Calculated properties

Calculations on M'-LuTaO4 [P2/c] with DFT (r2SCAN) yield a maximum zone-center phonon frequency with LO-TO splitting of 829 cm^-1.